* MnNi2Al3 (space group P4/mmm), (110) surface, 4.0 Å film: PBEsol+DMFT largest persistent d-electron local moment in the paramagnet 3.248 Bohr magnetons, largest instantaneous d-electron local moment 3.447 Bohr magnetons
* CoPt (space group P4/nmm), (001) surface, 21.7 Å film: PBEsol surface energy σ 2.01 J/m^2